Computed values

[r2SCAN+rVV10] In₂S in P31m: real permittivity ε′ at 633 nm = 1.5, imaginary part of the dielectric constant at a wavelength of 633 nm = 24